Computed values

Calculations on the (11-20) face of trigonal InAl3P2Sb2 [No. 156] (10.4 Å film) with HISS+SOC yield a conduction band minimum below the vacuum level of 3.74 eV.